Simulation summary

Formula; Space group; Theory; B0 [GPa]
Lu2GeSiO7; Pm; SevenNet-0 (machine-learned potential); 105
CsSr4; R-3m; PET-OMAD-S (machine-learned potential); 9
LiMgPdSn; F-43m; vdW-DF-cx; 75
Ti5SnN6; C2/m; PBE; 231